When a Zr atom occupying a Hf lattice site in intermetallic HfNiAl$_{5}$ in P4/mmm (1 in 4) is calculated with HISS, the DOS within ~0.4 eV of E$_{F}$ is 0.280 states/eV per atom.